We ran hybrid DFT (HSE06) on Sb on As's site in zinc-blende AlAs (F-43m) (neutral) and found that its Sb–Al distance to the 4 nearest Al neighbors is 2.59 Å and its Sb–Al stretching force constant for the 4 nearest Al neighbors is 6.6 eV/Å².